Crystal & Case & Method & Remark & Result \\
\hline
vacant O site at the 180° domain wall lying in the (010) plane of the polar o-phase (Pca2₁) of Hf$_{0.5}$Zr$_{0.5}$O$_{2}$ & with the tetragonal pattern reversed and the polar layers in register, which is locally Pbca, cations ordered in planes that alternate along c, at +1% biaxial strain across the polar axis, charge +2, defect at (0.25, 0.25, 0.25) of the non-polar parent's cell, 4-fold O site, one defect per 53 Å² of wall, wall moving with oxygen crossing the cation plane & HSE06 on r²SCAN+rVV10 geometries & not checked against measurements; uncorrected for its images' field, which can attract the wall & barrier for the wall to step through the defect (easier direction) 1.358 eV; barrier for the wall to step through the defect (harder direction) 1.384 eV; highest overall climb for the wall to pass the defect (easier direction) 1.380 eV; highest overall climb for the wall to pass the defect (harder direction) 1.441 eV \\
wurtzite AlN with B replacing Al at the 180° domain wall on (21-30) & IDB* with kinks 2.5 u.c. apart, migration step = shift of the existing kinks, q = 0, A$_{wall}$ = 82 Å² per defect & r²SCAN+rVV10 & not checked against measurements & barrier for the wall to step through the defect (easier direction) 0.712 eV; barrier for the wall to step through the defect (harder direction) 0.716 eV; highest overall climb for the wall to pass the defect (easier direction) 1.242 eV; highest overall climb for the wall to pass the defect (harder direction) 1.242 eV; barrier for the same area of wall without the defect 1.025 eV \\
vacant O site at the 180° domain wall lying in the (010) plane of the polar o-phase (Pca2₁) of HfO$_{2}$ & locally Pbca boundary, tetragonal motif reversed, polar layers not offset, defect with charge +2 at (0.25, 0.25, 0.25) in the paraelectric parent cell, O site in 4-fold coordination, 53 Å² of boundary per defect, boundary motion via O ions crossing the metal-atom plane & r²SCAN+rVV10 & not checked against measurements; uncorrected for its images' field, which can attract the wall & barrier for the wall to step through the defect (easier direction) 1.305 eV; barrier for the wall to step through the defect (harder direction) 1.331 eV; highest overall climb for the wall to pass the defect (easier direction) 1.396 eV; highest overall climb for the wall to pass the defect (harder direction) 1.396 eV \\
Sc in place of Al paired with a vacancy of N at the 180° domain wall on (21-30) in wurtzite AlN & an IDB* with a kink every 2½ cells, whose step moves those kinks, charge +1, defect at (0.333, 0.667, 0) and (0.667, 0.333, 0) of the non-polar parent's cell, one defect per 82 Å² of wall & HSE06 on r²SCAN+rVV10 geometries & not checked against measurements; uncorrected for its images' field, which can attract the wall & barrier for the wall to step through the defect (easier direction) 0.185 eV; barrier for the wall to step through the defect (harder direction) 0.188 eV; highest overall climb for the wall to pass the defect (easier direction) 1.386 eV; highest overall climb for the wall to pass the defect (harder direction) 1.404 eV \\
wurtzite AlN with Zr replacing Al at the 180° domain wall on (10-10) & IDB* boundary (zigzag), defect carrying charge +1, sheet density of one defect per 93 Å², wall translated with a flat profile & PBEsol on r²SCAN+rVV10 geometries & not checked against measurements; uncorrected for its images' field, which can attract the wall & barrier for the wall to step through the defect (easier direction) 2.599 eV; barrier for the wall to step through the defect (harder direction) 2.599 eV; highest overall climb for the wall to pass the defect (easier direction) 2.933 eV; highest overall climb for the wall to pass the defect (harder direction) 2.955 eV \\
N(O) substitutional point defect at the 180° domain wall with (010) wall plane in FE orthorhombic Pca2_1 HfO$_{2}$ & tetragonal motif maintained across the boundary, polar layers not offset, defect with charge -1 at (0.25, 0.25, 0.25) in the paraelectric parent cell, O site in 4-fold coordination, 53 Å² of boundary per defect, boundary motion via O ions shifting inside their own cation tetrahedra & r²SCAN+rVV10 & not checked against measurements; uncorrected for its images' field, which can attract the wall & barrier for the wall to step through the defect (easier direction) 0.236 eV; barrier for the wall to step through the defect (harder direction) 0.446 eV; highest overall climb for the wall to pass the defect (easier direction) 0.456 eV; highest overall climb for the wall to pass the defect (harder direction) 0.461 eV \\